Q: What does evGW0 from r2SCAN give for LiAl7As6S2 (Pmc21)?
A: The least direct gap by evGW0 is 3.15 eV.